Calculated properties

At the HSE06 level, a substitutional niobium atom (NbSi) in diamond cubic elemental silicon in Fd-3m, no. 227 (charge 0, spin 1/2, about D2d symmetry, nucleus: Si with 4 Si at 2.35 to 2.36 Å, 3.84 Å from the atom with the most spin, mean of 4 alike) (remark: the isotropic part lacks core polarization) shows an isotropic hyperfine interaction with the ²⁹Si nucleus of -1.50 MHz and an anisotropic ²⁹Si hyperfine constant b (A∥ = a + 2b) of 0.15 MHz.

At the RPBE//rev-vdW-DF2 level, C2H4 adsorbed on the Ir(111) surface (remark: the same calculation in rev-vdW-DF2 missed its lab check) shows an adsorption energy (negative values indicate binding) of -0.61 eV and a formation energy w.r.t. CH4(g) + H2(g) of 1.82 eV.

At the ωB97X-D3(BJ) level, the product complex in the ReCl4 + SiH3Cl abstraction channel of the gas-phase ReCl5 + SiH3 reaction (quartet) shows a distance between the Re and Cl atoms whose bond is broken in the reaction of 2.55 Å, a Mayer bond order of the Re–Cl bond broken in the reaction of 0.40, a Si–Cl distance (bond formed in the reaction) of 2.12 Å and a silicon-chlorine bond order from Mayer analysis for the bond that the reaction forms of 0.90.

At the a collision-limit estimate on ωB97M-V//PBE0-D3(BJ) level, the gas-phase reaction Co(CO)2(NO)(PMe3) → Co(CO)2(NO) + PMe3 (remark: not checked against measurements; the functionals disagree widely; spin-contaminated) shows a log10 of an upper bound on the high-pressure rate constant in s⁻¹ at 200 °C of 2.5, a log10 of an upper bound on the high-pressure rate constant in s⁻¹ at 300 °C of 5.4 and a log10 of an upper bound on the high-pressure rate constant in s⁻¹ at 400 °C of 7.5.

According to CCSD(T)//ωB97X-D3(BJ), gaseous InH3 (name: indium trihydride) (remark: not checked against measurements) has an ionization energy without geometry relaxation of 10.62 eV, an adiabatic ionization energy (cation is a weakly bound complex of fragments) of 9.62 eV, a vertical first electron affinity of 0.35 eV, an EA_adiab of 0.56 eV and a vertical detachment energy of the anion of 1.12 eV.

According to r2SCAN-D4//ωB97X-D3(BJ), gaseous CuI2 (name: copper diiodide) (remark: the double hybrid and the other functionals disagree; includes a large, rough spin-orbit shift) has an ionization energy without geometry relaxation of 8.82 eV.

According to HSE06 on r2SCAN geometries, a Zn atom (bonded to 4 O at 1.86 to 2.46 Å) in a-In–Ga–Zn–O with cation ratio In:Ga:Zn = 1:3:6 (defect-free, quenched sample 4) (remark: such values missed their lab check; a learned potential made the glass) has a ⁶⁷Zn quadrupole coupling C_Q (eQV_zz/h) of -40.6 MHz.

According to r²SCAN, carbon incorporated on the oxygen sublattice (CO) in m-hafnium dioxide (on the O site with 3 Hf neighbours at a mean 2.08 Å, net spin 0 μB at charge +4 and 1 μB at charge +3, in a metastable form at charge +3) (remark: it has rearranged away from the named sites; such energies were too low in their lab check) has a vertical transition energy for radiative electron capture, initial charge state +4 of 1.39 eV and an optical ionization energy (vertical) for electron detrapping from charge +3 of 3.88 eV.

According to DLPNO-CCSD(T)/CBS//B3LYP-D4 plus ωB97M-V/SMD solvation, Si(OH)(NH2)2(OSiH3) + H3PO4 → Si(OH)(NH2)2(OP(O)(OH)2) + SiH3(OH) in water (undissociated molecules at 1 mol/L in pure water, no explicit solvent) (remark: checked against only a few measurements) has a reaction free energy at 25 °C of -15.9 kJ mol⁻¹.

According to scalar-relativistic ωB97M-V, an isolated neutral Ne–Te atom pair (lowest electronic state found, relative to the separate atoms) (remark: not checked against measurements) has a pair potential V(r) at r = 0.2 Å of 9389.7 eV, a pair potential V(r) at r = 0.25 Å of 5783.2 eV, a pair potential V(r) at r = 0.3 Å of 3826.9 eV, a pair potential V(r) at r = 0.35 Å of 2669.7 eV, a pair potential V(r) at r = 0.4 Å of 1908.8 eV and a pair potential V(r) at r = 0.45 Å of 1379.6 eV.

At the LDA level, Zn-substituted polar orthorhombic ZrO2 with Zn on 3.12% of cation sites and 1.56% of the O sites vacant to compensate it ((111) film at 0% biaxial strain, one quasi-random Zr31ZnO63 cell) (remark: not checked against measurements) shows a direction-averaged clamped-strain static permittivity of 24.8, a κ along the surface normal of the film (static, fixed strain) of 25.0, an ε∞ (mean) of 5.45, a clamped static relative permittivity along a (long axis) of 21.1, a clamped static relative permittivity along b of 26.4 and a static dielectric constant parallel to the polarization axis c at constant strain of 26.9.

According to r²SCAN, Pt2CuIn in P4/mmm, no. 123 (remark: not checked against measurements) has a SF, summed over both spins of 20.1 Å⁻², an average Fermi velocity of 8.46 ×10⁵ m/s and a density of states at the Fermi level of 0.254 states/(eV atom).